First-principles data

When the La_Hf-Mg_Hf associate in ordered Hf₀.₅Zr₀.₅O₂ (space group Pc) (alloy with ordered site occupancy) is calculated with DFT-r2SCAN, the E_b (La_Hf′ + Mg_Hf′′ ⇌ (La_Hf-Mg_Hf)′′′, > 0 is attractive) is -0.14 eV.
We ran DFT-HSE06 on a disordered solid solution of Mo(S₀.₉₃₉₅Te₀.₀₆₀₅)₂ (space group R3m) and found that its theoretical band gap with SOC is 1.44 eV, its theoretical minimum direct band gap over the sampled k-points is 2.08 eV, its theoretical band gap bowing parameter is -0.58 eV and its E_g bowing b including spin-orbit effects is -0.49 eV.
When Ca₄PdO₆ (011̄2) (space group R3̄c) (a half layer of Ca termination above O, from the bulk band edges) is calculated with DFT-r2SCAN, the ionization energy is 3.52 eV.
When Na₂PtSe₂ (010) (space group Cmc2₁) (Se termination above Na, from the bulk band edges) is calculated with DFT-HSE06, the EA is 3.47 eV.
We ran DFT-HSE06 on CuCrHfS₄ (011) (space group Imma) (a half layer of Cr termination above Cu, from the bulk band edges) and found that its ionization energy is 5.18 eV.
We ran DFT-r2SCAN on Ag₂PdSnF₈ (110) (space group P1̄) (F termination above F and F, from the bulk band edges) and found that its EA is 5.47 eV.
When a disordered solid solution of MgZnTe (Mg fraction 0.756) (space group F4̄3m) is calculated with DFT-HSE06, the theoretical band-gap energy is 2.97 eV.
We ran DFT-r2SCAN on Cu₂CoSiS₄ (space group I4̄2m) and found that its nearest-neighbour bond length d(Si–S) is 2.16 Å, its nearest-neighbour bond length d(Cu–S) is 2.27 Å and its nearest-neighbour bond length d(Co–S) is 2.31 Å.
We ran r2SCAN with HSE06 band edges on CaMgSe₂ (space group R3̄m) and found that its p-type Fermi-level pinning energy relative to the valence band maximum is -0.25 eV and its n-type doping limit (E_CBM − E_F) is 0.47 eV.
We ran r2SCAN+U on manganese(II) metasilicate (110) (space group Pbcn) (O termination above Mn, from the bulk band edges) and found that its ionization energy is 6.25 eV.
When a disordered solid solution of Mo₃Ge₀.₂₅Ga₀.₇₅ (space group Pm3̄n) is calculated with DFT-r2SCAN, the formation energy from the elements is -0.18 eV/atom.
When the point defect v_Ge in MgGeTe₂ (space group R3̄m) (at the chemical potential limit most favorable to the defect) is calculated with r2SCAN+rVV10 with HSE06 band edges (remark: further charges may be stable; Its formation energy is below zero at every Fermi level, so either the crystal takes up this defect in bulk, or a competing phase that would limit it isn't listed), the E_form at the VBM (q = 0) is -0.16 eV, the E_form at the VBM (q = -1) is -0.15 eV and the E_form at the VBM (q = -2) is -0.15 eV.
We ran r2SCAN+rVV10 on Sb₂Se₂S (space group R3m) and found that its exfoliation energy is 19.3 meV/Å^2, its exfoliation energy E_exf is 53 meV per atom and its work function difference ΔΦ between the two faces of the monolayer is 0.39 eV.
When interstitial Ni (Niᵢ) diffusion in monoclinic zirconium oxide (net charge 0) is calculated with DFT-HSE06, the energy barrier for migration within the (1 0 0) plane is 1.64 eV.
When the point defect Re_Mo in 2H-molybdenum(IV) sulfide (space group P6₃/mmc) is calculated with r2SCAN+rVV10 with HSE06 band edges, the full width at half maximum of the emission band at 300 K for hole capture at charge 0 is 0.23 eV.
We ran DFT-HSE06 on silver(I) hexafluorophosphate (110) (space group Fm3̄m) (2 F termination above AgPF₂, from the bulk band edges) and found that its EA is 3.43 eV.